First-principles data

r²SCAN gives orthorhombic LiPd₃H₄ (Pbam, #55) a formation energy of -0.21 eV/atom.

TASK gives orthorhombic Be₂BO₂(BO₃) (Ima2, #46) a calculated band gap of 7.46 eV.

r²SCAN gives rhombohedral Th₂CN (R3̄m, #166) a density of 11.05 g/cm³, an energy above competing phases of -3 meV/atom, a cohesive energy of 7.17 eV/atom and a states at Fermi level of 0.31 per eV per atom.

Boltzmann equation in r2SCAN+rVV10 gives trigonal Te₉S (P3₁21, #152) (temperature: 300) a mean lattice thermal conductivity at 300 K by the Boltzmann equation in r2SCAN of 1.06 W/(m K), a mean width of the phonons, as a share of their frequency, at 300 K by the Boltzmann equation in r2SCAN of 2.18 % and a share of the lattice thermal conductivity that is tunnelling between modes at 300 K by the Boltzmann equation in r2SCAN of 16.68 %.

r²SCAN gives rhombohedral Ca₂Zr₇O₁₆ (R3̄, #148) a bulk modulus of 184 GPa.

r²SCAN gives alpha-Mg₃N₂ a bulk modulus of 119 GPa.

Boltzmann equation in r2SCAN predicts that rhombohedral TlPb₆BiNiSi₆O₂₁ (R3c, #161) (temperature: 200) has a mean width of the phonons, as a share of their frequency, at 200 K by the Boltzmann equation in r2SCAN of 3.74 % and a share of the lattice thermal conductivity that is tunnelling between modes at 200 K by the Boltzmann equation in r2SCAN of 42.53 %.

a thermal average over PBEsol's bands (fitted to HSE06's, with spin-orbit coupling) gives cubic InAl₃Sb₄ (P4̄3m, #215) an electrons' conductivity mass on HSE06's bands of 0.309 mₑ.